Computed values

Formula, Space group, System, Theory, Remark, Result
monoclinic PbSnO2, P21/m, "atomically thin sheet, 1L nanosheet", HSE06@PBE, -, electron affinity 1.93 eV
tantalum iridium telluride, -, atomically thin sheet, PBE, -, electron affinity 4.43 eV
monoclinic WMoSi4, C2/m, -, SevenNet-l3i5 (machine-learned potential), -, formation energy -0.44 eV/atom
orthorhombic In3AlAs4, Pmm2, "V(As)^{×} center (next to 1 Al and 3 In), simulation box of 32 atoms", PBE, -, mean outward shift of the defect site's first shell of neighbours -0.205 Å; largest shift of a host atom 0.497 Å
ScSb3Se2Te4, -, atomically thin sheet, PBE, doubtful, electron affinity 4.02 eV
rhombohedral GaAl3O6(11-20) slab, R-3, thickness t = 7.3 Å, r2SCAN, -, surface energy 1.69 J/m2
monoclinic titanium monoxide(100) slab, -, thickness t = 14.1 Å, rev-vdW-DF2, doubtful: it includes the strain energy of another functional's geometry, surface energy 2.58 J/m2
trigonal SnSi2Ge3(11-20) slab, P3m1, "slab thickness 4.0 Å, H-passivated", HSE06, -, calculated smallest direct gap 2.738 eV
trigonal SiGe, P3m1, "V(Si)^{×} center (site 3 of 6), in the silicon-rich limit, using a cell of 36 atoms", PBE, doubtful: it includes the strain energy of another functional's geometry, formation energy 2.23 eV
orthorhombic Sc2AlN3(001) slab, Immm, thickness t = 13.9 Å, PBE, -, surface energy 2.58 J/m2
trigonal InAlN2, P3m1, "Cd(In) center (site 3 of 3), doped with 16.7% cadmium", PBEsol, "doubtful: the moment doesn't fit the electron count, so bands are partly filled on this k-mesh", net spin moment of the cell 0.519 μB; largest spin moment on one atom 0.318 μB
rhombohedral TiSSe, R3m, "atomically thin sheet, 1L nanosheet", PBE+D3(BJ), -, calculated band gap 0.48 eV